formula; symmetry; system; functional; remark; result
SnGe11; C222; -1.5% biaxial strain in the (010) plane; GGA-PBEsol; -; "density of electronic states g(E) within roughly 0.4 eV on either side of the Fermi level 0.049 states/eV per atom; strain energy 4.108 meV per atom; average in-plane stress (tensile positive) -1.838 GPa"
B2 CaCd; Pm-3m; -; HSE; doubtful: it includes the strain energy of another functional's geometry; ΔHf -0.32 eV per atom
Li3AuI4; Amm2; on the lattice of Li3AgI4; GGA-PBEsol; -; hole conductivity effective mass (directional harmonic mean) 0.637 m₀
Rh2CoPb; I4/mmm; +1.5% shear strain between [001] and [100]; PBEsol+DMFT; -; "maximum dynamically screened moment of a d shell in the paramagnetic state 1.836 Bohr magnetons; largest equal-time local magnetic moment of any d shell 1.977 Bohr magnetons"
NbHfPt2Se8; C2/m; on the lattice of NbHfPt2S8; r2SCAN+rVV10; -; density of electronic states g(E) within roughly 0.4 eV on either side of the Fermi level 0.273 states/eV per atom
In3AsS3; Cm; -0.75% biaxial strain in the (010) plane; HSE; -; "calculated min. direct gap 1.389 eV; strain energy 0.738 meV per atom; average in-plane stress (tensile positive) -0.512 GPa"
GaAl5P4As2; Cm; -2% biaxial strain in the (001) plane; r2SCAN+rVV10; doubtful; electron effective mass m* 0.39 m₀
half-Heusler MgCuSb; -; -1.5% biaxial strain in the (001) plane; LAK; -; "density of electronic states g(E) within roughly 0.2 eV on either side of the Fermi level 0.120 states/eV per atom; strain energy 3.253 meV per atom; average in-plane stress (tensile positive) -1.706 GPa"
Mg4PdAu2; R-3m; -; r2SCAN+SOC; doubtful: it includes the strain energy of another functional's geometry; ΔHf -0.63 eV per atom
NbCo2Cu; I4/mmm; -; MACE-MPA-0 (machine-learned potential); -; bulk modulus 203 GPa
C10H10O2S2; C2/c; +0.75% biaxial strain in the (010) plane; r2SCAN+D3(BJ); -; "strain energy 0.104 meV per atom; average in-plane stress (tensile positive) 0.234 GPa"
Fe14CoCd; Cmmm; -1.2% biaxial strain in the (001) plane; r²SCAN; -; "density of electronic states g(E) within roughly 0.4 eV on either side of the Fermi level 0.626 states/eV per atom; spin polarization near EF -59.19 %; largest on-site spin moment 2.771 Bohr magnetons; average in-plane stress (tensile positive) -4.134 GPa"
Mg2HfGeO6; R3; +3.6% uniaxial strain along [0001]; MN12-SX; -; calculated min. direct gap 5.718 eV
SiH2Br2; C2/c; -; rVV10; -; volume per atom 21.6 Å^3/atom
Pb6CdSe7; I4/mmm; -; r²SCAN; -; hole conductivity effective mass (directional harmonic mean) 0.211 m₀
bromoform (CHBr3); P63; at 1.5 GPa; rVV10; -; calculated min. direct gap 3.229 eV
TaCoSi; P4/nmm; -; r²SCAN; -; "density 9.705 g/cm3; average nearest-neighbour interatomic distance 2.455 angstrom"
Hf2SnO; Fdd2; at 8 GPa; GGA-PBEsol; -; volume per atom 16.9 Å^3/atom
Co5Ni2Si2Ge2; P3m1; -; GGA-PBEsol; -; net magnetic moment μ 0.03 μ_B/atom
NbMoRuCo; F-43m; -2.4% uniaxial strain along [111]; SevenNet-0 (machine-learned potential); -; volume per atom 14.6 Å^3/atom
ReWCr10; P-1; -; r2SCAN+rVV10; -; volume per atom 12.0 Å^3/atom
ZrPd3Ge2Si2; Pm; -; GGA-PBEsol; -; first-shell ⟨d⟩ at the Pd site 2.581 angstrom
TiNb6C2N5; Imm2; -; r²SCAN; -; calculated energy gap 0.00 eV
Cs3SO4H; P-43m; -1% uniaxial strain along [111]; r²SCAN; -; volume per atom 23.6 Å^3/atom